Computed values

formula & space group & case & theory & remark & result \\
\hline
Ti2SnO6 & P-31m & - & DFT-HSE06 & - & theoretical E$_{g}$ (direct) 4.033 eV \\
CuAu$_{5}$Sn$_{4}$ & - & slab model of the (110) surface, approximately 12 Å thick & DFT-r2SCAN & - & E$_{vac}$ − E$_{F}$ 4.4 eV \\
Ca4Mg2As2BiSb & Cm & - & PET-OMAD-S+D3(BJ) (machine-learned potential) & - & S-wave velocity of the polycrystalline material 2.461 km/s; Debye temperature (elastic) 274.4 K \\
MoPt3Pd3 & P63/m & (0001) surface, 4.5 Å film & DFT-r2SCAN & - & theoretical VBM–CBM gap 0.0 eV \\
Cu$_{4}$Hg$_{2}$PbGeS$_{6}$Se$_{2}$ & Cm, No. 8 & - & N12 & doubtful: it includes the strain energy of another functional's geometry & energy relative to the composition-weighted average of Cu$_{2}$HgPbS$_{3}$Se and Cu$_{2}$HgGeS$_{3}$Se in their Cm forms 11.38 meV/atom \\
In$_{3}$Ga$_{2}$P$_{5}$ & C2, No. 5 & substitutional As impurity at the P site (AsP) (site 1 of 3), sublattice concentration 1/15 & DD-RSH-CAM & - & theoretical widest DOS gap near the Fermi level E$_{F}$ 1.723 eV; theoretical gap between the highest occupied and lowest unoccupied levels 1.723 eV \\
BaCa$_{3}$Sb$_{2}$O & I4mm, No. 107 & - & DFT-HSE06 & - & K$_{0}$ 38 GPa \\
Cs$_{2}$TeCl$_{4}$Br$_{2}$ & I4/mmm, No. 139 & - & DFT-PBEsol & - & frequency of the lowest Γ-point optical mode (negative values denote imaginary frequencies) 28.94 cm⁻¹ \\
TaNb$_{4}$Ge$_{3}$ & I4/mcm, No. 140 & - & rev-vdW-DF2 & doubtful: it includes the strain energy of another functional's geometry & ΔH$_{f}$ -0.4 eV per atom \\
ScCu$_{2}$Si & Cmcm, No. 63 & neutral vacancy on the Cu sublattice (VCu), supercell of 32 atoms & DFT-r2SCAN & - & N(E) within ~0.4 eV of E$_{F}$ 0.424 states/eV per atom \\
Ta$_{5}$Al$_{3}$ & Fmmm, No. 69 & neutral vacancy on the Al sublattice (VAl) (9-fold site), 32-atom cell, Al-rich growth conditions & DFT-r2SCAN & - & defect formation energy 2.8 eV \\
Zr2Ti3CrN6 & P-1 & - & DFT-PBEsol & - & N(E) within ~0.4 eV of E$_{F}$ 0.410 states/eV per atom; spin polarization around the Fermi energy -1.73 %; largest single-site spin moment (m$_{max}$) 1.763 μB \\